Simulation summary

[r2SCAN+rVV10] calcium-doped tetragonal HfO₂ (space group P42/nmc) with Ca on 3.12% of its cation sites and compensating vacancies on 1.56% of its O sites, in-plane lattice fixed to the polar phase's (111) plane at 0% biaxial strain, most stable orientation of this phase, one Hf₃₁CaO₆₃ special quasirandom structure (remark: the tetragonal cell is distorted, and is tetragonal only on average): calculated density = 10.282 g cm⁻³, effective polar phonon frequency = 218 1/cm
[DFT-r2SCAN] interstitial C at the asymmetric 33.6° grain boundary (-2 -13 5)/(-3 -3 2) (Σ33) in bcc Mo, site ranked 1 of 76 from the most stable by a learned potential, 0.72 solute atoms per nm² (remark: not checked against measurements): segregation energy relative to the most stable bulk Mo site (negative = bound) = -2.24 eV
[LAK on r2SCAN geometries] a-InZnO (In:Zn = 1:2), Zn atom (neighbours O at 1.95, 2.00, 2.04 and 2.10 Å; nearest metal Zn at 2.79 Å; 2.59 Å from the defect) at interstitial H (charge +1; as a hydroxyl; nearest metals Zn at 2.4 Å, Zn at 2.6 Å, Zn at 2.6 Å, Zn at 2.6 Å and Zn at 2.7 Å) (remark: such values missed their lab check; a learned potential made the glass; the structure isn't a minimum in HSE06; the sign means little, as η is near 1): ⁶⁷Zn C_Q = 18.9 MHz, EFG asymmetry parameter η = 0.93
[harmonic transition-state theory on r2SCAN+rVV10//rev-vdW-DF2] reaction Ru(Me-amd)* → Ru* + Me-amd* on Al-terminated RuAl(100), Me-amd: N,N'-dimethylacetamidinate (remark: the same calculation in rev-vdW-DF2 missed its lab check on barriers): decadic logarithm of the forward rate coefficient in s⁻¹ at 200 °C = 5.9, decadic logarithm of the forward rate coefficient in s⁻¹ at 300 °C = 6.9, decadic logarithm of the forward rate coefficient in s⁻¹ at 400 °C = 7.6, log10 of the reverse rate coefficient in s⁻¹ per surface site at 300 °C, for unit coverages of the reacting species = 1.4
[r2SCAN+rVV10 on rescaled rev-vdW-DF2 geometries] Al in place of one Rh atom in the top plane of the Rh(110) surface (remark: the same calculation in rev-vdW-DF2 missed its lab check on pure metals; reference state: run without spin, though it may be magnetic): segregation energy E_seg with respect to the same type of site at a depth of 5.2 Å (negative if this site is favoured) = -0.46 eV
[DD-RSH-CAM] ordered Hf₀.₅Zr₀.₅O₂ (No. 2), F in an interstitial position, chemically ordered alloy (remark: the guest may have taken a host atom's site): minimum F–Hf interatomic distance in charge state +1 = 2.15 angstrom
[rev-vdW-DF2] Se_W in free-standing monolayer 2H-WSe₂ under 4% biaxial tensile strain: stable defect charge q (E_F = midgap) = 0.00 e
[harmonic transition-state theory on rev-vdW-DF2] cyclo[C(CH(CH₃)₂)CHCC(CH₃)(O)CHCH]* + O* → cyclo[C(CH(CH₂)(CH₃))CHCC(CH₃)(O)CHCH]* + OH* on Ru(10-15) (remark: this method missed its lab check on barriers): base-10 logarithm of the per-site forward rate constant in s⁻¹ at 200 °C and unit coverages = -1.0, base-10 logarithm of the per-site forward rate constant in s⁻¹ at 300 °C and unit coverages = 1.4, base-10 logarithm of the per-site forward rate constant in s⁻¹ at 400 °C and unit coverages = 3.0, log10 of the reverse rate coefficient in s⁻¹ per surface site at 300 °C, for unit coverages of the reacting species = 1.0
[DFT-r2SCAN] amorphous In-Ga-Zn-O (In:Ga:Zn = 1:1:2), O atom (bonded to 1 In, 1 Ga and 2 Zn; 3.62 Å from the defect) at interstitial H (charge +1; as a hydroxyl; nearest metals Zn at 2.3 Å, Zn at 2.5 Å, Ga at 2.5 Å, In at 2.9 Å and Ga at 3.0 Å) (remark: not checked against measurements; a learned potential made the glass; without the cell's charged background, about 0.2 eV higher per unit of positive charge; with the core hole its sign may differ): O 1s XPS binding energy shift (initial-state approximation) referenced to the mean of all O sites in the defect-free film = 0.27 eV, initial-state ΔBE(O 1s) vs. the same atom without the defect = 0.01 eV
[DD-PBE0 on HSE06 geometries] alpha-Al2O3 (R-3c), Fe on Al's site, charge -2, spin 3/2, about C3 symmetry, nucleus: Al with 6 O at 1.83 to 1.99 Å, 3.38 Å from the atom with the most spin, mean of 3 alike: ²⁷Al quadrupolar coupling constant = -7.30 MHz, atomic spin population (Voronoi partitioning) = 0.001 electrons
[LC-ωPBE] a Si dangling bond (backed by two O and one Si) near the interface of SiO2 on Si(110), 1.4 Å into the amorphous SiO2 from interface 1, total charge 0, reaction: Si• + H2O → Si-OH + H (remark: one path at one site in one model; the released atom ends up bonded, not free; an end point may not be fully relaxed; the path dips below its start; not checked against measurements): initial-state energy relative to the isolated neutral dangling bond and gas-phase H₂O = -0.06 eV
[ωB97M-V//ωB97X-D3(BJ)] anion dissociation (NiCl₂⁻ → NiCl⁻ + Cl, gas phase) (remark: not checked against measurements; a ground state's spin is unsure): ΔE_diss(0 K) = 5.35 eV